Computed values

Crystal & Functional & Segregation energy per point defect [eV] \\
\hline
Cu Σ11(113) grain boundary with S substituted at the tight site & r2SCAN (VASP, on a learned potential's structure, coarse mesh) & -0.141 \\